WMo3Te8 [Pmm2] (+1% biaxial strain in the (010) plane) was studied in rev-vdW-DF2, where its atomic volume equals 26.1 A^3/atom. Within PBE, Sr3HfTi2O9 [P4/mmm] (at 8 GPa) is found to have an atomic volume of 12.4 A^3/atom.